{"formula": "Fr2 O8 P2 Zr1", "sg": "P-3m1", "xc": "r2SCAN with spin–orbit coupling", "r²SCAN bandgap including SOC [eV]": 4.74}